amorphous HfO2 on amorphous In3GaZn2O8, Zn atom (bonded to 3 O at 1.97 to 2.15 Å and 1 Ga at 2.48 Å; 1.6 Å from the defect's centre; 1.3 Å into the amorphous In3GaZn2O8 from the interface) at an O vacancy (charge 0; 0.5 Å into the amorphous In3GaZn2O8 from the interface) in a stack / PBEsol ΔSCF on HSE06 geometries (remark: atoms' shifts narrowly missed their lab check; one small model of the interface) / core-level Zn 2p binding-energy shift (relative to the same atom without the defect) 0.24 eV / initial-state part of the Zn 2p shift (relative to the same atom without the defect) 0.68 eV / final-state (screening) part of the Zn 2p shift (relative to the same atom without the defect) -0.44 eV
amorphous In-Ga-Zn oxide (In:Ga:Zn = 1:3:6), Zn atom (neighbours O at 1.94, 1.98 and 1.98 Å; H at 1.62 Å; nearest metal Zn at 2.78 Å; 1.62 Å from the defect) at an O vacancy holding one H (charge -1; as H on metal; the missing O was bonded to 1 Ga and 3 Zn; nearest metals Zn at 1.7 Å, Ga at 1.8 Å, Zn at 2.1 Å, Zn at 2.1 Å and Ga at 3.4 Å) / LAK ΔSCF on r²SCAN geometries (remark: not checked against measurements; a learned potential made the glass; it may ionize in a larger cell; metals trap two of the electrons, and in HSE06 such forms are almost never as stable as charge +1; without the cell's charged background, about 0.2 eV higher per unit of positive charge) / core-level Zn 2p binding-energy shift (relative to its element's mean in the defect-free film) -0.25 eV
amorphous In-Ga-Zn-O (In:Ga:Zn = 1:3:2), random atom, no defects introduced / r²SCAN ΔSCF (remark: not checked against measurements; a learned potential made the glass) / core-level Zn 2p binding-energy shift (relative to its element's mean in the defect-free film, mean over 16 sites) -0.04 eV / core-level Zn 2p binding-energy shift (relative to its element's mean in the defect-free film, lowest of 16 sites) -0.44 eV / core-level Zn 2p binding-energy shift (relative to its element's mean in the defect-free film, highest of 16 sites) 0.35 eV / scatter (1σ) of the core-level Zn 2p binding-energy shift (over 16 sites) 0.22 eV / core-level Zn 2p binding-energy shift (relative to its element's mean in the defect-free film, mean over the 9 sites where it's bonded to 4 O) -0.01 eV
all-amorphous Al$_{2}$O$_{3}$-on-InGaZn$_{4}$O$_{7}$ stack, Zn atom (bonded to 3 O at 1.93 to 2.10 Å and 1 N at 2.04 Å; bonded to the added N; 5.4 Å into the amorphous InGaZn4O7 from the interface) at N on O's site with added H (charge 0; 6.8 Å into the amorphous InGaZn4O7 from the interface) in a stack / r²SCAN ΔSCF on HSE06 geometries (remark: atoms' shifts narrowly missed their lab check; one small model of the interface; includes a wider rearrangement of the stack) / core-level Zn 2p binding-energy shift (relative to the mean line inside the amorphous InGaZn4O7 without the defect) 0.19 eV